DFT results

[PET-OMat-S (machine-learned potential)] CuAu-ordered CuInS2 (P-4m2), Pd substituting for In, 1 in 8: ΔE_sub = 1.70 eV
[PET-OMAD-S (machine-learned potential)] Ti3AlC (Pm-3m), Pb substituting for Al, 1 in 8: ΔE_sub = 0.34 eV